Calculated properties

At the CCSD(T)//PBE0-D3(BJ) level, the gas-phase reaction SnMe3(OSiH3) → SnMe2(OSiH3) + Me shows a bond dissociation enthalpy at 298 K of 293.0 kJ/mol.
At the CCSD(T)//PBE0-D3(BJ) level, the gas-phase reaction AlHI2 → AlHI + I (remark: not checked against measurements) shows a bond dissociation enthalpy at 298 K of 338.3 kJ/mol.
At the PBE0-D3(BJ) level, the gas-phase reaction TaCl5(C2H4) → TaCl5 + C2H4 (remark: not checked against measurements) shows a bond dissociation enthalpy at 298 K of 27.0 kJ/mol and a reaction entropy at 298 K and 1 bar of 144 J/(mol K).
At the r2SCAN-D4//PBE0-D3(BJ) level, the gas-phase reaction TiCl4(C2H4) → TiCl4 + C2H4 (remark: not checked against measurements; a ligand is only loosely held) shows a bond dissociation enthalpy at 298 K of 5.3 kJ/mol.
At the r2SCAN-D4//PBE0-D3(BJ) level, the gas-phase reaction BiEt3 → BiEt2 + Et (remark: not checked against measurements) shows a bond dissociation enthalpy at 298 K of 177.6 kJ/mol.
According to CCSD(T)//PBE0-D3(BJ), the gas-phase reaction GaH2(OMe) → GaH(OMe) + H (remark: not checked against measurements) has a bond dissociation enthalpy at 298 K of 338.4 kJ/mol.
At the r2SCAN-D4//PBE0-D3(BJ) level, the gas-phase reaction Sr(triaz)2 → Sr(triaz) + triaz (triaz: 1,3-diisopropyltriazenido) (remark: not checked against measurements) shows a bond dissociation enthalpy at 298 K of 368.4 kJ/mol.
At the ωB97M(2)//PBE0-D3(BJ) level, the gas-phase reaction SnCl3(dmae) → SnCl3 + dmae (dmae: 2-dimethylaminoethoxo) (remark: not checked against measurements) shows a bond dissociation enthalpy at 298 K of 379.3 kJ/mol.